DFT results

Q: What does r²SCAN+rVV10 give for hexagonal Ti(10-10) deposited on orthorhombic BeSiN2(100) (remark: this method failed a lab check: work of separation)?
A: The interface separation energy is 4.07 J/m2.

Q: What does r²SCAN+rVV10 give for cubic ZnS(110) deposited on monoclinic Zn2V2O7(021)?
A: The interface separation energy is 0.658 J/m2, the shortest interatomic distance across the interface is 2.04 Å and the interfacial dipole energy is -0.195 eV.

Q: What does r²SCAN+rVV10 give for cubic TiC(100) deposited on hexagonal CdSe(10-10) (remark: this method failed a lab check: work of separation)?
A: The interface separation energy is 0.663 J/m2.

Task: estimate the r²SCAN+rVV10 result for bilayer Mg(OH)2.
Answer: separation work 0.544 J/m2, shear stiffness per unit area 68.1 GPa/nm and interlayer gap between outermost atomic planes 0.625 Å